Calculations on Mo₂Se₃Te (Pmc2₁) with GLLB-SC (remark: doubtful) yield an electron effective mass m* of 0.52 mₑ.
With r²SCAN, we obtain for Na₃LiCu₄O₄ (Imm2) an electron effective mass m* of 0.82 mₑ.
With r²SCAN, we obtain for Ba₄Hf₂ZrPbO₁₂ (I4/mmm) an electron effective mass m* of 0.56 mₑ.
With r2SCAN+rVV10, we obtain for orthorhombic GeS (Pnma) an electron effective mass m* of 0.26 mₑ.